Computed values

With r2SCAN, we obtain for tetragonal RbPt$_2$HgTl [I$\bar{4}$m2, no. 119] a K$_0$ of 66 GPa. Calculations on rhombohedral Lu$_2$CuPS$_2$ [R3m, no. 160] with r2SCAN yield a K$_0$ of 87 GPa. With r2SCAN, we obtain for orthorhombic LuAlO$_3$ [Pnma, no. 62] a K$_0$ of 221 GPa. With r2SCAN+U, we obtain for tetragonal MnO$_2$ [I4$_1$/amd, no. 141] a K$_0$ of 192 GPa. Experiment gives MnO2 (phase not stated) a bulk modulus of 340 GPa (polycrystal, adiabatic, Birch-Murnaghan fit, initial density 4.31 g/cm3, shock-wave Hugoniot). With PBE, we obtain for HoAl3 [Pm-3m] a K$_0$ of 78 GPa. Calculations on C14 VBe$_2$ with r2SCAN yield a K$_0$ of 155 GPa. With r2SCAN, we obtain for CrBe2 [P63/mmc] (no spin) a K$_0$ of 194 GPa. With PBE, we obtain for V7B6S6 [R-3] a K$_0$ of 136 GPa. With r2SCAN, we obtain for monoclinic Ca$_3$Ga$_2$As$_4$ [C2/c, no. 15] a K$_0$ of 53 GPa. Calculations on tetragonal Ba$_2$CoNbO$_6$ [I4/mmm, no. 139] with r2SCAN+U yield a K$_0$ of 147 GPa. With r2SCAN, we obtain for orthorhombic SrVMnB$_6$ [Imm2, no. 44] a K$_0$ of 182 GPa. With r2SCAN+rVV10, we obtain for cubic Ca$_2$AuSb [Fm$\bar{3}$m, no. 225] (spin-restricted) a K$_0$ of 51 GPa. With r2SCAN, we obtain for VRe4N3 [P-6m2] a K$_0$ of 406 GPa. Calculations on tetragonal SrCrHO$_2$ [P4/mmm, no. 123] with r2SCAN yield a K$_0$ of 144 GPa. With PBE, we obtain for Mg3Ag4Sn [Im-3m] a K$_0$ of 63 GPa. Calculations on KYBe4N4 [P4/nbm] with r2SCAN+rVV10 yield a K$_0$ of 95 GPa. With r2SCAN+rVV10, we obtain for trigonal PbB$_2$O$_3$F$_2$ [P31m, no. 157] a K$_0$ of 85 GPa. With PBE, we obtain for FeB-type HfSi [Pnma, no. 62] a K$_0$ of 150 GPa. Calculations on tetragonal MoCo$_2$ZnAl$_4$ [I4/mmm, no. 139] with r2SCAN yield a K$_0$ of 168 GPa. Calculations on tetragonal Li$_2$WAl [P4/nmm, no. 129] with r2SCAN yield a K$_0$ of 37 GPa. Calculations on orthorhombic CdP$_2$ [Pna2$_1$, no. 33] with r2SCAN yield a K$_0$ of 62 GPa. Calculations on Rb2Bi2(SeO3)3F2 [Cm] with r2SCAN+rVV10 yield a K$_0$ of 47 GPa. With r2SCAN+rVV10, we obtain for cubic Ba$_2$ZnPb [Fm$\bar{3}$m, no. 225] a K$_0$ of 28 GPa. With r2SCAN, we obtain for hexagonal KPtAs [P$\bar{6}$m2, no. 187] a K$_0$ of 54 GPa.